{"compound": "La3Hg2", "space_group": "I4/mmm", "method": "r²SCAN", "net spin moment μS from a spin-orbit calculation [μB per formula unit]": 1.70}